DFT results

[r2SCAN ΔSCF on r2SCAN+rVV10 geometries] clean Si-Co-Si trilayer-terminated CoSi2(111), N atom (bonded to N, and to Co of the surface) of intact adsorbed N2, surface coverage 0.91 nm⁻² (remark: not checked against measurements): N 1s core-electron binding energy shift (ΔCEBE) from N-bound N in N2 vapor, vacuum-referenced by adding the adsorbate-free surface's work function = -4.12 eV, initial-state term of ΔEB(N 1s) relative to N bonded to N in gaseous N2 (adsorbate-free work function φ added to the surface EB) = 1.38 eV, final-state effect on the nitrogen 1s core-level shift from nitrogen bonded to another N atom in an isolated N2 molecule after vacuum-level alignment with the adsorbate-free surface's work function = -5.50 eV
[r2SCAN ΔSCF] HfZrO4 in Pc, interstitial N, polar orthorhombic phase, Hf and Zr in alternate (001) planes, charge -3, on the O site with 2 Zr at 2.04 to 2.16 Å and 1 Hf at 2.13 Å, atom: N with 2 Hf at 2.07 to 2.14 Å, 2 Zr at 2.10 to 2.24 Å and 4 O at 2.32 to 2.53 Å, part of the defect (remark: such values missed their lab check; metastable, as the same atoms form a lower defect): ΔEB(N 1s) relative to N_O (q = -1) = -0.60 eV, N 1s initial-state CLS vs. N_O (q = -1) = -0.52 eV, final-state screening term in ΔEB(N 1s) relative to N_O(q = -1) = -0.08 eV
[HSE06 ΔSCF on r2SCAN geometries] gallium(III) arsenide (GaAs), O atom occupying an As lattice site neighboring a N atom occupying an As lattice site, charge +1, atom: N with 4 Ga at 1.97 to 2.11 Å, part of the defect (remark: such values missed their lab check; one k-point can split like atoms by about 0.3 eV): ΔEB(N 1s) relative to N_As (q = 0) = 0.35 eV
[HSE06 ΔSCF on r2SCAN+rVV10 geometries] amorphous Al2O3 with 7.2 F per nm², N atom (bonded to N) of intact adsorbed N2O, coverage 0.90 per nm² (remark: not checked against measurements; one small patch, and a learned potential made the glass; the surface is metastable, as it has a lower form; less sure, as electrons probably drifted into a level that the hole pulls down): ΔBE(N 1s) vs. N bonded to N in N2O(g) = 1.00 eV
[r2SCAN ΔSCF] Si2N2O in Cmc21, N on O's site next to O on N's site, charge 0, atom: N with 2 Si at 1.59 to 1.63 Å, part of the defect (remark: such values missed their lab check): N 1s core-electron binding energy shift (ΔCEBE) relative to the pristine lattice = -2.31 eV, initial-state contribution to the N 1s core-level shift relative to the perfect crystal = -2.04 eV, core-hole screening component of the nitrogen 1s XPS chemical shift vs. the defect-free crystal = -0.27 eV
[PBEsol ΔSCF on r2SCAN geometries] aluminium nitride (AlN), Ga atom occupying an Al lattice site, charge 0, atom: N with 3 Al at 1.88 to 1.89 Å and 1 Ga at 1.94 Å, 1.9 Å from the defect (remark: such values missed their lab check): N 1s core-electron binding energy shift (ΔCEBE) relative to the pristine lattice = 0.06 eV
[r2SCAN ΔSCF on r2SCAN+rVV10 geometries] amorphous HfO2 with a surface OH density of 6.7 nm⁻², N atom (bonded to 2 C and Zr; one of 2 alike) of intact adsorbed ZrCp(NMe2)3, surface coverage 0.84 nm⁻² (remark: not checked against measurements; one small patch, and a learned potential made the glass; a bond of the surface opens): nitrogen 1s binding energy minus that of nitrogen bonded to 2 carbon atoms and one zirconium atom in gaseous ZrCp(NMe2)3 = -0.63 eV, initial-state part of the N 1s shift (relative to N bonded to 2 C and Zr in gaseous ZrCp(NMe2)3) = 0.19 eV, final-state (screening) part of the N 1s shift (relative to N bonded to 2 C and Zr in gaseous ZrCp(NMe2)3) = -0.82 eV
[PBEsol ΔSCF on r2SCAN geometries] β-trisilicon tetranitride in P63/m, N-on-Si antisite defect, charge -3, atom: N with 2 N at 1.48 to 1.62 Å and 1 Si at 1.89 Å, part of the defect (remark: such values missed their lab check): N 1s XPS chemical shift vs. the mean of all nitrogen sites in the defect-free crystal = -0.71 eV
[RPBE ΔSCF on r2SCAN+rVV10 geometries] adsorbate-free Al(111), N atom (in C2H6N; bonded to 2 C, and to Al of the surface) of the adsorbed product of the step Hf(NMe2)4 → Hf(NMe2)3* + NMe2*, surface coverage 0.91 nm⁻² (remark: not checked against measurements; the product may have lower forms): N 1s core-electron binding energy shift (ΔCEBE) from N attached to 2 C and one Hf in an isolated Hf(NMe2)4 molecule after adding the work function of the surface without adsorbate = -1.29 eV
[r2SCAN ΔSCF on r2SCAN+rVV10 geometries] silanol-terminated α-quartz SiO2(0001) slab (geminal SiOH: 9.7 nm⁻²), N atom (in NH; bonded to H, and to O and Si of the surface) of reacted NH (turned into H2NO (with OH from the slab, on Si)), surface coverage 0.70 nm⁻² (remark: not checked against measurements; other products may be lower): N 1s BE shift from N with 3 bonded H neighbors in NH3 vapor = 0.22 eV, initial-state contribution to the N 1s core-level shift relative to N bonded to 3 H in gas-phase NH3 = 2.16 eV, electronic relaxation part of the nitrogen 1s XPS shift, referenced to N attached to 3 H in NH3 vapour = -1.94 eV
[r2SCAN ΔSCF on r2SCAN+rVV10 geometries] Ir(111)-(2×2)-O (θ = 1/4, fcc sites), N atom (bonded to 2 C and Si) of intact adsorbed SiMe3(NMe2), surface coverage 0.98 nm⁻² (remark: not checked against measurements; at best metastable, as a reacted form is lower): N 1s core-level shift vs. N bound to 2 C and Si in gas-phase DMATMS after adding the work function of the adsorbate-free surface = 0.07 eV, N 1s core-electron binding-energy shift excluding final-state screening, relative to N coordinated by 2 C and Si in gas-phase SiMe₃(NMe₂), once the work function of the surface without adsorbates is added = 2.67 eV, core-hole screening contribution to the N 1s BE shift with respect to N bonded to 2 C and one Si in the free Me3SiNMe2 molecule, with the pre-adsorption work function added = -2.60 eV
[PBEsol ΔSCF on r2SCAN+rVV10 geometries] adsorbate-free W(110), N atom (in C6H18HfN3; bonded to 2 C and Hf, and to W of the surface; one of 2 alike) of the adsorbed product of the step Hf(NMe2)4 → Hf(NMe2)3* + NMe2*, surface coverage 0.88 nm⁻² (remark: not checked against measurements; the product may have lower forms): N 1s core-electron binding energy shift (ΔCEBE) from N attached to 2 C and one Hf in an isolated Hf(NMe2)4 molecule after adding the work function of the surface without adsorbate = 0.62 eV
[PBEsol ΔSCF on r2SCAN geometries] gallium(III) nitride (GaN), Sb atom occupying a Ga lattice site, charge 0, atom: N with 3 Ga at 1.94 to 1.97 Å and 1 Sb at 2.09 Å, 2.1 Å from the defect (remark: such values missed their lab check): N 1s core-electron binding energy shift (ΔCEBE) relative to the pristine lattice = 0.05 eV
[r2SCAN ΔSCF on r2SCAN+rVV10 geometries] Mo(110), with half a layer of O in threefold hollows (2×1), N atom (bonded to 3 H, and to Mo of the surface) of intact adsorbed NH3, coverage 0.89 per nm² (remark: not checked against measurements): EB(N 1s) + Φ(adsorbate-free surface) − EB(N 1s of N bonded to 3 H in gas-phase NH3) = -0.13 eV, initial-state contribution to ΔCEBE(N 1s) w.r.t. N bonded to 3 H in an isolated NH3 molecule, with the work function φ of the adsorbate-free slab added = 3.03 eV, core-hole relaxation component of the nitrogen 1s binding energy shift relative to N bonded to 3 H in an isolated NH3 molecule, vacuum-aligned by adding the work function of the adsorbate-free slab = -3.16 eV
[HSE06 ΔSCF] Si3N4 on the polar planes of Al0.25Ga0.75N, N atom (bonded to 1 H at 1.01 Å and 2 Si at 1.68 to 1.72 Å; 3.6 Å from the defect's centre; 3.2 Å into the amorphous Si3N4 from the interface at the metal face (0001) of Al0.25Ga0.75N) at an N vacancy (charge +1; 3.4 Å into the amorphous Si3N4 from the interface at the metal face (0001) of Al0.25Ga0.75N) in a stack (remark: atoms' shifts narrowly missed their lab check; one small model of the interface; includes this model's interface dipole): ΔEB(N 1s) with respect to the mean EB inside the Al0.25Ga0.75N without the defect = 0.57 eV
[RPBE ΔSCF on r2SCAN+rVV10 geometries] adsorbate-free Rh(111), N atom (bonded to H and 2 C, and to Rh of the surface) of intact adsorbed pyrrole, surface coverage 1.01 nm⁻² (remark: not checked against measurements): core-level N 1s binding-energy shift (relative to N bonded to H and 2 C in gaseous pyrrole, after adding the adsorbate-free surface's work function) = -0.90 eV
[r2SCAN ΔSCF on r2SCAN+rVV10 geometries] hydroxylated monoclinic ZrO2(-111) surface (4.5 bridging OH/nm²), N atom (in C6H4N3; bonded to N and C; accepting an H bond from O) of reacted benzotriazole (split into C6H4N3 (on Zr) and H (on O)), surface coverage 0.75 nm⁻² (remark: not checked against measurements; other products may be lower): core-level N 1s binding-energy shift (relative to N bonded to N and C in gaseous benzotriazole) = -1.10 eV, initial-state part of the N 1s shift (relative to N bonded to N and C in gaseous benzotriazole) = 0.42 eV, final-state (screening) part of the N 1s shift (relative to N bonded to N and C in gaseous benzotriazole) = -1.52 eV
[PBEsol ΔSCF on r2SCAN+rVV10 geometries] bare TiN (100) substrate, N atom (bonded to 3 H, and to Ti of the surface) of intact adsorbed NH3, surface coverage 0.86 nm⁻² (remark: not checked against measurements): EB(N 1s) + Φ(adsorbate-free surface) − EB(N 1s of N bonded to 3 H in gas-phase NH3) = -1.93 eV
[RPBE ΔSCF on r2SCAN+rVV10 geometries] bare NiAl(110), N atom (in C6H18N3Si; bonded to 2 C and Si) of reacted SiH(NMe2)3 (split into C6H18N3Si (on Al and Ni) and H (on Ni)), coverage 1.08 per nm² (remark: not checked against measurements; other products may be lower; the hole is probably overscreened in this small cell): chemical shift ΔEb of the N 1s core level, vacuum-referenced by adding the adsorbate-free surface's work function, relative to N bound to 2 C and Si in an isolated HSi(NMe2)3 molecule = -0.26 eV
[r2SCAN ΔSCF] amorphous HfO2 sandwiched between TiN(001) electrodes with 5.2 additional O atoms/nm², N atom (bonded to 5 Ti at 2.08 to 2.13 Å; 3.2 Å from the defect's centre; in the electrode's outer plane) at Cl on O's site (2.3 Å into the amorphous HfO2 from the electrode's outer plane) in a stack (remark: atoms' shifts narrowly missed their lab check; one small model of the interface; the stack has a lower, rebuilt form): N 1s core-level shift relative to the same atom in the defect-free structure = 0.12 eV
[r2SCAN ΔSCF on r2SCAN+rVV10 geometries] adsorbate-free Ru(0001), N atom (bonded to 2 C and Ti, and to Ru of the surface; one of 3 alike) of intact adsorbed Ti(NMe2)4, surface coverage 0.99 nm⁻² (remark: not checked against measurements): N 1s BE shift vs. N bonded to 2 C and Ti in Ti(NMe2)4(g) (adsorbate-free surface WF added) = 0.86 eV, initial-state part of the N 1s shift (relative to N bonded to 2 C and Ti in gaseous Ti(NMe2)4, after adding the adsorbate-free surface's work function) = 3.06 eV, final-state (screening) part of the N 1s shift (relative to N bonded to 2 C and Ti in gaseous Ti(NMe2)4, after adding the adsorbate-free surface's work function) = -2.20 eV
[r2SCAN ΔSCF on HSE06 geometries] Al2O3 film on the Al0.25Ga0.75N(0001) substrate, N atom (bonded to 1 H at 1.02 Å and 3 Ga at 1.96 to 1.98 Å; 1.0 Å into the Al0.25Ga0.75N from the interface at the N face (000-1) of Al0.25Ga0.75N) in a stack (remark: atoms' shifts narrowly missed their lab check; one small model of the interface; the glass has partly ordered): N 1s CLS vs. mean BE inside Al0.25Ga0.75N = 1.04 eV
[r2SCAN ΔSCF on HSE06 geometries] SiO2 on the polar planes of GaN, N atom (bonded to 1 H at 1.00 Å and 3 Ga at 1.95 to 1.96 Å; bonded to the added H; 6.2 Å into the GaN from the interface at the N face (000-1) of GaN) at interstitial H (charge +1; 5.2 Å into the GaN from the interface at the N face (000-1) of GaN) in a stack (remark: atoms' shifts narrowly missed their lab check; one small model of the interface): ΔEB(N 1s) with respect to the mean EB inside the GaN without the defect = 1.19 eV
[HSE06 ΔSCF on r2SCAN+rVV10 geometries] bare MgO (100) substrate, N atom (bonded to 2 C and Hf, and to Mg of the surface; N-C 1.46 Å, N-Hf 2.15 Å, N-surface Mg 2.29 Å; one of 2 alike) of intact adsorbed Hf(NMe2)4, surface coverage 0.71 nm⁻² (remark: not checked against measurements): N 1s binding energy shift relative to N bonded to 2 C and one Hf in gas-phase TDMAH = -0.60 eV